At the r2SCAN+rVV10 level, MoCl5 adsorbed on a full inhibitor layer of (dimethylamino)dimethyl(octyl)silane (bound by SiMe2(nOct)(NMe2) → SiC12H28N* + ½ H2; 2.6 per nm²) on Mo (110), bare (1.54 nm² surface unit cell) (remark: not checked against measurements; the adsorbed precursor is ionized, so this holds only at about one per cell) shows a molecular ΔE_ads (negative for binding) of -2.42 eV.

According to transition-state theory on optB88-vdW//r2SCAN+rVV10, the reaction [C8H18O3P]* + Ru(tmm)(CO)3 → [C8H18O3P]Ru(tmm)(CO)2* + CO (Ru(tmm)(CO)3 = tricarbonyl(trimethylenemethane)ruthenium) at a full inhibitor layer of octylphosphonic acid (bound by OctPO3H2 + OH* → PC8H18O3* + H2O; 4.1 per nm²), less one molecule per cell, on non-crystalline SiO₂ with 4.1 surface OH groups per square nanometer (1.45 nm² surface unit cell, gas-phase pressure of 10 Pa) (remark: not checked against measurements; an unconfirmed saddle; one patch of a glass that a learned potential made; the reference layer relaxed to a lower form; the slab has a lower form; with estimated vibrations) has an Arrhenius parameter Ea for the rate constant from the adsorbed state at 250 °C of 2.13 eV, a log10 k_fwd (k_fwd in s⁻¹, adsorbed reactant) at 250 °C of -8.6, a lg(k_rev/s⁻¹), T = 250 °C of 10.8 and a base-10 logarithm of the reactive sticking coefficient, 250 °C of -19.9.

According to transition-state theory on r2SCAN+rVV10, (cyclopentadienyl)tris(dimethylamido)hafnium adsorbed on a full inhibitor layer of butyltrihydroxysilane (bound by Si(nBu)(OH)3 → SiC4H11O3* + ½ H2; 5.1 per nm²) on bare Ru(0001) (1.57 nm² cell) (remark: not checked against measurements; with estimated vibrations) has a base-10 logarithm of the rate constant for desorption of the intact molecule in s⁻¹ at 150 °C of 12.0.

At the transition-state theory on rev-vdW-DF2//r2SCAN+rVV10 level, the reaction O-H* + Hf(NMe2)4 → O-Hf(NMe2)3* + HNMe2 (Hf(NMe2)4 = tetrakis(dimethylamido)hafnium) at a full inhibitor layer of butyltrihydroxysilane (bound by Si(nBu)(OH)3 + OH* → SiC4H11O3* + H2O; 4.2 per nm²), less one molecule per cell, on non-crystalline HfO₂ with 6.7 surface OH groups per square nanometer (1.19 nm² surface unit cell, gas-phase pressure of 10 Pa) (remark: not checked against measurements; one patch of a glass that a learned potential made; the inhibitors move aside, over an unknown barrier; the reference layer relaxed to a lower form; with estimated vibrations) shows a log10 k_fwd (k_fwd in s⁻¹, adsorbed reactant) at 250 °C of -21.3.

At the rev-vdW-DF2//r2SCAN+rVV10 level, bis(cyclopentadienyl)dihydridomolybdenum adsorbed on a full inhibitor layer of butanethiol (bound by BuSH → C4H9S* + ½ H2; 6.1 per nm²) on W (110), bare (1.48 nm² surface unit cell) (remark: not checked against measurements) shows a molecular ΔE_ads (negative for binding) of -0.31 eV.

According to transition-state theory on optB88-vdW//r2SCAN+rVV10, the reaction Ru(tmm)(CO)3 → Ru(tmm)(CO)2* + CO* (Ru(tmm)(CO)3 = tricarbonyl(trimethylenemethane)ruthenium) at a full inhibitor layer of hexafluoroacetylacetone (enol) (bound by Hhfac → C5HO2F6* + ½ H2; 2.7 per nm²) on Cu (111), bare (1.48 nm² surface unit cell, gas-phase pressure of 10 Pa) (remark: not checked against measurements; a higher saddle may lie on the way; a product has no bond to the surface, and might desorb; from a constrained structure, not a true saddle; the inhibitors move aside, over an unknown barrier; with estimated vibrations) has a lg(k_rev/s⁻¹), T = 250 °C of 3.0.

At the transition-state theory on r2SCAN+rVV10 level, bis(ethylcyclopentadienyl)ruthenium adsorbed on a full inhibitor layer of diethyl disulfide (bound by Et2S2 → 2 C2H5S*; 2.8 per nm²) on bare TiN(100) slab (1.78 nm² surface unit cell) (remark: not checked against measurements; its electronic state is in doubt; with estimated vibrations) shows a kB T² d ln k_des/dT for molecular desorption at 250 °C of 0.54 eV, a log10 of the pre-exponential factor for molecular desorption in s⁻¹ at 250 °C of 18.2, a base-10 logarithm of the rate constant for desorption of the intact molecule in s⁻¹ at 150 °C of 11.7 and a base-10 logarithm of the rate constant for desorption of the intact molecule in s⁻¹ at 250 °C of 13.0.